Calculated properties

formula  space group  functional  result
C12H24CdCl6N4O2  P-1  r²SCAN+rVV10  elastic constant (C24) 7.6 GPa; elastic constant (C25) -1.8 GPa; elastic constant (C26) -4.3 GPa; elastic constant (C34) 8.7 GPa; elastic constant (C35) -0.5 GPa; elastic constant (C36) -5.5 GPa
K2Ti(OH)6  R-3  r²SCAN+rVV10  elastic constant (C15) -1.8 GPa